Compound  Space group  Theory  Energy of formation [eV per atom]  experiment
inverse spinel NiFe₂O₄  No. 74  revPBE  -1.04  NiFe2O4 (trevorite, Fd-3m): formation enthalpy = -1070.5 kJ/mol (298 K)
grossite CaAl₄O₇  -  DFT-r2SCAN  -3.30  formation enthalpy = -3994 kJ/mol (298 K)
trigonal Rb₃Sb₂Br₉  No. 164  DFT-PBEsol  -1.13  -
tetragonal Hf₂Au  No. 139  HSE06+D3  -0.47  -
CdI2-type GeI₂  -  optB86b-vdW  -0.34  formation enthalpy = -92 kJ/mol (298 K)
Heusler Pd₂MnSn  -  DFT-PBEsol  -0.36  -
tetragonal SrO₂  No. 139  LAK  -2.10  formation enthalpy = -633.4 kJ/mol (298 K)
Zn2Mo3O8  P63mc  optB86b-vdW  -1.96  -